DFT results

Compound	Case	Method	Remark	Result
Ir/Au(111) (single adatom, B step, triangular microfacet)	-	transition-state theory on RPBE with r2SCAN+rVV10's prefactor	the same calculation in r2SCAN+rVV10 missed its lab check on barriers; the adatom is metastable, as it's lower once it enters or rearranges the surface; functionals disagree on its spin	intralayer hop rate per path on the terrace, 25 °C 7.2e+08 s⁻¹; intralayer hop rate per path on the terrace, 100 °C 3.5e+09 s⁻¹; intralayer hop rate per path on the terrace, 250 °C 2.2e+10 s⁻¹; intralayer hop rate per path on the terrace, 400 °C 6.1e+10 s⁻¹
interstitial H near the interface of HfO2 on In-terminated InAs(001)	1.3 Å into the InAs from interface 1, the upper cation-terminated (001) face of InAs against HfO2, bonded to 1 O at charge +1, bonded to 1 O at charge -1	HISS	one site in one model; one charge is only metastable; the H stays a proton, with its electrons on the stack's own atoms; its depth differs with its charge; the same calculation in HSE06 missed its lab check	trap energy E_T − E_V for the +1/-1 transition, with respect to the InAs valence band 1.18 eV; trap energy E_T − E_V for the 0/-1 transition, with respect to the InAs valence band -0.34 eV
amorphous InGaZnO4 cooled from the melt at 3 K/ps	Zn atom (bonded to 5 O; to 4 O without the defect; 2.54 Å from the defect) at interstitial H (charge +1; as a hydroxyl; nearest metals Ga at 2.4 Å, Zn at 2.5 Å, In at 2.9 Å, Zn at 3.0 Å and Ga at 3.3 Å)	r2SCAN	such values missed their lab check; a learned potential made the glass	⁶⁷Zn NQCC (C_Q) -19.2 MHz; asymmetry parameter η of the electric field gradient tensor 0.66
(Be, Hf)-codoped w-AlN with Be on 12.5% and Hf on 12.5% of cation sites	zero stress, one Al36Be6Hf6N48 SQS supercell, best unconstrained minimum-energy path found for switching 48 f.u.	r2SCAN	not checked against measurements	ΔE_sw (switching barrier) 56.4 meV per formula unit